First-principles data

With Buckingham (force field), we obtain for cubic TiO2 (Fm-3m, No. 225) a total energy with respect to the anatase phase of 92.60 meV atom⁻¹. Calculations on α-cristobalite SiO2 (P41212, No. 92) with r2SCAN meta-GGA (remark: doubtful: it includes the strain energy of another functional's geometry) yield a total energy with respect to the anatase phase of -198.7 meV atom⁻¹.